crystal, system, functional, remark, binding energy (positive if bound) relative to interstitial F 3.5 Å into the orthorhombic Hf0.5Zr0.5O2 (Fermi level at the VBM of orthorhombic Hf0.5Zr0.5O2) [eV], binding energy (positive if bound) relative to interstitial F 3.5 Å into the orthorhombic Hf0.5Zr0.5O2 (Fermi level at mid-gap of orthorhombic Hf0.5Zr0.5O2) [eV], binding energy (positive if bound) relative to interstitial F 3.5 Å into the orthorhombic Hf0.5Zr0.5O2 (Fermi level at the CBM of orthorhombic Hf0.5Zr0.5O2) [eV]
O vacancy with added F near the interface of orthorhombic Hf0.5Zr0.5O2(100) on amorphous SiO2, "d = 0.7 Å from interface 1, in the o-Hf0.5Zr0.5O2 region", r²SCAN, one site in one model; not checked against measurements, 0.81, 2.84, 1.63